{"formula": "orthorhombic TaWRu4", "sg": "Cmmm, #65", "xc": "DFT-r2SCAN", "calculated band-gap energy [eV]": 0.0}
{"formula": "cubic InHgF3", "sg": "Pm-3m, #221", "xc": "evGW@r2SCAN", "calculated band-gap energy [eV]": 4.4}
{"formula": "tetragonal MgCdSi2P4", "sg": "I-4, #82", "xc": "WC", "calculated band-gap energy [eV]": 1.4}
{"formula": "NbRu4Mo", "sg": "P-6m2", "case": "on the lattice of NbW4Mo", "xc": "HISS", "calculated band-gap energy [eV]": 0.0}